DFT results

orthorhombic Cr5B4 (Cmcm) / r2SCAN meta-GGA / magnetic moment per atom: 0.00 Bohr magnetons per atom
trigonal ordered Na0.5Li1.5SrS2 (P3m1) / AFQMC on cohesion (with the RPA's size correction) / AFQMC cohesive energy: 3.94 eV/atom / correlation share of E_coh: 28 %
CuNiCoSnS4 (Pc) / r2SCAN+rVV10 / ρ_calc: 4.71 g/cm³ / energy above the convex hull of competing phases: 88 meV/atom / cohesion energy: 4.14 eV/atom
rhombohedral FeNi4GaTe2 (R3m) / r2SCAN meta-GGA / E_f: -0.21 eV/atom
SrMn2As2 (I4/mmm) / r2SCAN meta-GGA / volume per atom: 21.8 Å³ per atom
orthorhombic Ti2VO6 (Ima2) / r2SCAN+U / magnetic moment per atom: 0.11 Bohr magnetons per atom
Ag2ZnPtS4 (R-3m) / r2SCAN+rVV10 / magnetic moment per atom: 0.00 Bohr magnetons per atom
BaFe2O4 (I41/a) / r2SCAN meta-GGA / theoretical bandgap energy: 0.10 eV
Gd2Ni2O5 (Pmc21) / r2SCAN+U (remark: the magnetic order is undecided) / magnetic moment per atom: 0.00 Bohr magnetons per atom
orthorhombic Y2Cr2S5 (Pna21) / r2SCAN+rVV10 / volume per atom: 19.9 Å³ per atom
tetragonal Mg2HfMoCo4 (P4/mmm) / r2SCAN meta-GGA / compression modulus: 136 GPa
monoclinic Ta4Mn5CoAl2 (C2/m), (001) face / r2SCAN meta-GGA / γ_surf: 2.54 J/m²
rhombohedral CaMg2VO4 (R-3m) / r2SCAN+U / ρ_calc: 4.01 g/cm³ / energy above the convex hull of competing phases: 78 meV/atom
orthorhombic Ga3P4 (Pmn21) / r2SCAN+rVV10 / magnetic moment per atom: 0.00 Bohr magnetons per atom
In2VAsSe6 (P1) / r2SCAN+rVV10 (remark: the magnetic order is undecided) / magnetic moment per atom: 0.11 Bohr magnetons per atom
InC (P-3m1) / r2SCAN+rVV10 / E_f: 0.23 eV/atom
tetragonal FeGeF7 (P42/mmc) / r2SCAN+U+rVV10 / ρ_calc: 3.02 g/cm³ / energy above the convex hull of competing phases: 190 meV/atom
tetragonal LaHf4Mo2 (P4/nmm) / r2SCAN meta-GGA (remark: the magnetic order is undecided) / magnetic moment per atom: 0.10 Bohr magnetons per atom
SiO2(NO2)(NO3) (R-3m) / HSE06+D3 / volume per atom: 12.8 Å³ per atom
tetragonal InGe (P-4m2) / r2SCAN meta-GGA / ρ_calc: 6.28 g/cm³ / cohesion energy: 3.12 eV/atom / Fermi-level density of states: 0.26 per eV per atom
chalcopyrite copper aluminum diselenide / HSE06 hybrid DFT / theoretical direct band gap: 2.28 eV / theoretical E_g (with SOC): 2.24 eV [expt.: band gap 2.7 eV (chalcopyrite, direct), band gap 2.65 eV (chalcopyrite, 110 K, direct)]
trigonal Mg6Mo2O9 (P-31m), transition: Néel / HSE06 fit to orders / molecular-field Néel point (HSE06 fit to ordered spin states): 2209 K / θ_CW (HSE06, fit to magnetic configurations): -2318 K / width of the magnon spectrum from mapping HSE06 energies of magnetic orders onto a spin model: 376 meV / spin-wave speed c from a spin model fitted to HSE06 energies of magnetic orderings: 120.7 km s⁻¹
rhombohedral ordered Hf0.5Zr0.5SnO3 (R-3m) / r2SCAN+rVV10 / ρ_calc: 7.24 g/cm³ / energy above the convex hull of competing phases: 283 meV/atom / cohesion energy: 6.27 eV/atom
orthorhombic Ti6Fe24AlSi17 (Immm) / r2SCAN meta-GGA / E_f: -0.42 eV/atom